Calculated properties

Compound, Space group, Case, Method, Remark, Result
bixbyite In2O3, #206, "defect pair of a magnesium substitutional on indium and a zinc substitutional on indium, charge -1, spin 1/2, on the In site with 6 O at a mean 2.18 Å and the In site with 6 O at a mean 2.19 Å, about C1 symmetry, nucleus: In with 6 O at 2.14 to 2.26 Å, 2.26 Å from the atom with the most spin", DD-PBE0 on HSE06 geometries, this charge is never the stable one, ¹¹⁵In nuclear quadrupole coupling constant 170 MHz; spin-up minus spin-down electron count in the atom's Voronoi cell -0.005 electrons
InGaZnO4, P2/m, "Hf on In's site next to Li on Zn's site, Ga and Zn ordered in rows, charge +1, spin 1/2, on the In site with 6 O at a mean 2.19 Å, about C1 symmetry, nucleus: In with 6 O at 2.16 to 2.23 Å, 4.63 Å from the atom with the most spin", HSE, -, ¹¹⁵In nuclear quadrupole coupling constant 198 MHz; quadrupolar asymmetry parameter ηQ 0.46; spin-up minus spin-down electron count in the atom's Voronoi cell 0.000 electrons